Computed values

Q: What does harmonic transition-state theory on r2SCAN+rVV10//rev-vdW-DF2 give for the elementary step Pt(CH₃C(O)CHC(CH₂)O)(ads) → Pt(ads) + CH₃C(O)CHC(CH₂)O(ads) on the Pt(111) surface (remark: the same calculation in rev-vdW-DF2 missed its lab check on barriers)?
A: The decadic logarithm of the forward rate coefficient in s⁻¹ at 200 °C is 3.2, the decadic logarithm of the forward rate coefficient in s⁻¹ at 300 °C is 5.0, the decadic logarithm of the forward rate coefficient in s⁻¹ at 400 °C is 6.3 and the log10 kb (s⁻¹ per site, unit coverages) at 300 °C is 8.3.

Task: estimate the harmonic transition-state theory on optB88-vdW//rev-vdW-DF2 result for Al–F bond cleavage in adsorbed AlF on W(110), leaving Al* and F* (remark: the same calculation in rev-vdW-DF2 missed its lab check on barriers).
Answer: decadic logarithm of the forward rate coefficient in s⁻¹ at 200 °C 0.5, decadic logarithm of the forward rate coefficient in s⁻¹ at 300 °C 2.5, decadic logarithm of the forward rate coefficient in s⁻¹ at 400 °C 4.0, log10 kb (s⁻¹ per site, unit coverages) at 300 °C 10.0 and log10 of the reactive sticking probability at 300 °C 0.0

Q: What does harmonic transition-state theory on optB88-vdW//rev-vdW-DF2 give for the reaction Si2Cl6* → 2 SiCl3* on Si-terminated C49-TiSi2(021) (axes a < c < b) (remark: the same calculation in rev-vdW-DF2 missed its lab check on barriers; only an estimate, as no saddle converged; further bonds break past the saddle)?
A: The decadic logarithm of the forward rate coefficient in s⁻¹ at 200 °C is 3.5, the decadic logarithm of the forward rate coefficient in s⁻¹ at 300 °C is 5.0, the decadic logarithm of the forward rate coefficient in s⁻¹ at 400 °C is 6.0, the log10 kb (s⁻¹ per site, unit coverages) at 300 °C is -5.3 and the log10 of the reactive sticking probability at 300 °C is -6.9.

Task: estimate the harmonic transition-state theory on r2SCAN+rVV10//rev-vdW-DF2 result for dissociation of adsorbed cyclo[CH(CH₃)CH₂CH₂CH₂CH₂] into cyclo[C(CH₃)CH₂CH₂CH₂CH₂]* and H* on Rh(211) (remark: the same calculation in rev-vdW-DF2 missed its lab check on barriers; the slab's lower magnetic state isn't used).
Answer: decadic logarithm of the forward rate coefficient in s⁻¹ at 200 °C 10.4, decadic logarithm of the forward rate coefficient in s⁻¹ at 300 °C 10.7, decadic logarithm of the forward rate coefficient in s⁻¹ at 400 °C 11.0, log10 kb (s⁻¹ per site, unit coverages) at 300 °C 6.0 and log10 of the reactive sticking probability at 300 °C 0.0